DFT results

| crystal | space group | system | method | remark | surface energy per unit area [J m⁻²] |
|---|---|---|---|---|---|
| GaIn₃Sc₂N₆ (100) | C2/m, no. 12 | film thickness 4.8 Å | WC | doubtful: it includes the strain energy of another functional's geometry | 2.10 |